Simulation summary

Crystal & System & Method & Remark & Result \\
\hline
a-SiO$_2$ with a free-OH surface coverage of 1.4 groups/nm² & etch step (*O)3SiF + HF(g) + HF(g) → (*O)2SiF2 + *OH + HF(g) (HF breaking the Si-O back bond, with a second HF as the proton's relay), fourfold-coordinated Si, initially 1.58 Å from F and 1.62/1.64/1.66 Å from its O neighbors, 1.66 Å bond dissociates, 1.45 nm² simulation cell & r2SCAN+rVV10 & not checked against measurements; a lower adsorbed state, with the proton already passed, may exist; one patch of a glass that a learned potential made; one site of one small amorphous model; the surface is metastable, as it has a lower form & combined adsorption energy E$_{ads}$ of both molecules in the pre-reaction complex (negative if favourable) -1.34 eV \\
Si(100)-(2×1) fully covered by NH$_2$–Si–Si–H dimers, all oriented the same way within the row & etch step (*Si)2(*SiH)Si(NH2) + HF(g) + H2O(g) → (*Si)2SiF(NH2) + *SiH2 + H2O(g) (HF breaking the Si-Si dimer bond, with H2O as the proton's relay), periodic slab with a lateral area of 1.18 nm² & HSE06-D3(BJ)//r2SCAN+rVV10 & not checked against measurements & combined adsorption energy E$_{ads}$ of both molecules in the pre-reaction complex (negative if favourable) -1.24 eV; energy of reaction for infinitely separated reactants and products -1.38 eV; energy of the adsorbed products relative to the separated reactants -1.76 eV; desorption energy of the gas-phase product 0.38 eV \\